Computed values

HSE predicts that Pt3Ni2Au (space group P4/mmm) (2.5 GPa) has a net magnetic moment μ of 0.52 μB/atom.
rev-vdW-DF2+SOC predicts that TaNbMn (space group Imma) has a net magnetic moment μ of 0.29 μB/atom.
PBEsol+SOC gives CoFe7 (space group Fm-3m) (remark: doubtful) a net magnetic moment μ of 0.33 μB/atom.
GGA-PBEsol predicts that Ba2VO4 (space group I4/mmm) (+1% biaxial strain in the (100) plane) has a net magnetic moment μ of 0.11 μB/atom.